Computed values

Zn3Ga2Sn (space group C2/m) | DFT-r2SCAN | plasma frequency 7.05 eV | rms Fermi velocity 10.0 ×10⁵ m/s | resistivity times mean free path 10.6 ×10⁻¹⁶ Ω m² | lowest plasma frequency 5.91 eV | highest plasma frequency 8.13 eV | resistivity times mean free path along best axis 8.60 ×10⁻¹⁶ Ω m²
Lu2In (space group P63/mmc) | DFT-r2SCAN | plasma frequency 3.50 eV | rms Fermi velocity 3.63 ×10⁵ m/s | resistivity times mean free path 16.2 ×10⁻¹⁶ Ω m² | lowest plasma frequency 3.04 eV | highest plasma frequency 4.28 eV | resistivity times mean free path along best axis 10.9 ×10⁻¹⁶ Ω m²
La4IrSn2 (space group #12) | DFT-r2SCAN | plasma frequency 2.35 eV | rms Fermi velocity 2.58 ×10⁵ m/s | resistivity times mean free path 24.8 ×10⁻¹⁶ Ω m² | lowest plasma frequency 2.03 eV | highest plasma frequency 2.84 eV | resistivity times mean free path along best axis 17.9 ×10⁻¹⁶ Ω m²
ZrAuZn11 (space group C2/m) | DFT-r2SCAN | plasma frequency 4.95 eV | rms Fermi velocity 8.16 ×10⁵ m/s | resistivity times mean free path 17.7 ×10⁻¹⁶ Ω m² | lowest plasma frequency 4.12 eV | highest plasma frequency 6.11 eV | resistivity times mean free path along best axis 11.8 ×10⁻¹⁶ Ω m²
V6CoAl (space group #200) | DFT-r2SCAN | plasma frequency 3.00 eV | rms Fermi velocity 2.02 ×10⁵ m/s | resistivity times mean free path 12.4 ×10⁻¹⁶ Ω m²
BaLaS2 (space group #166) | r²SCAN+rVV10 | plasma frequency 4.05 eV | rms Fermi velocity 6.60 ×10⁵ m/s | resistivity times mean free path 20.5 ×10⁻¹⁶ Ω m² | lowest plasma frequency 3.98 eV | highest plasma frequency 4.18 eV | resistivity times mean free path along best axis 19.5 ×10⁻¹⁶ Ω m²
Gd4Zn5Ge6 (space group #36) | DFT-r2SCAN | plasma frequency 1.06 eV | rms Fermi velocity 3.40 ×10⁵ m/s | resistivity times mean free path 162 ×10⁻¹⁶ Ω m² | lowest plasma frequency 0.76 eV | highest plasma frequency 1.31 eV | resistivity times mean free path along best axis 112 ×10⁻¹⁶ Ω m²
ZrPd5Pt2 (space group #55) | DFT-r2SCAN | plasma frequency 3.51 eV | rms Fermi velocity 3.17 ×10⁵ m/s | resistivity times mean free path 14.9 ×10⁻¹⁶ Ω m² | lowest plasma frequency 2.94 eV | highest plasma frequency 4.15 eV | resistivity times mean free path along best axis 11.7 ×10⁻¹⁶ Ω m²